Calculated properties

crystal; space group; system; method; remark; defect formation energy [eV]
SnSi₄CGe₄; Cm; neutral point defect v_Ge (site 4 of 4), 30-atom supercell, referenced to the pure elements; BLYP; doubtful: it includes the strain energy of another functional's geometry; 0.91